Calculated properties

Ni diffusion along the Σ11 [1-10] symmetric tilt boundary with a (113) boundary plane in fcc Rh by RPBE (remark: the same calculation in r2SCAN missed its lab check) → energy of substitutional Ni relative to the lowest-energy Ni configuration there 0.00 eV, relative energy of the substitutional Ni–vacancy pair on Rh sites, referenced to the most stable Ni state there 1.42 eV, ΔE of the Ni interstitial or interstitialcy vs. the most stable Ni configuration there 2.21 eV